Crystal	Symmetry	System	Functional	Remark	Result
In2BAs3	P3m1, no. 156	Cd_In (site 4 of 4), substituted fraction x = 1/16	r²SCAN+rVV10	doubtful: the moment doesn't fit the electron count, so bands are partly filled on this k-mesh	net magnetic moment of the simulation cell (spin only) 0.564 μB; largest on-site spin moment 0.058 μB
Hf3Zr2Ge3	P63/mcm, no. 193	Ga_Ge, substituted fraction x = 1/12	PET-OMat-S (machine-learned potential)	-	energy of substitution 0.61 eV
AgGaTe2	I-42d	Ni substituting for Ag, 1 in 8	MACE-MPA-0 (machine-learned potential)	-	energy of substitution 0.62 eV
NaSnF2Cl	P21/m, no. 11	V_Cl⁰, 30-site supercell, all Δμ = 0 relative to the elemental phases	r²SCAN	-	E_form 3.49 eV